{"formula": "orthorhombic C3Nb2Ta", "sg": "Immm", "case": "(100) in-plane biaxial strain of -3.6%", "xc": "MACE-MPA-0 (machine-learned potential)", "mean atomic volume [Å³/atom]": 11}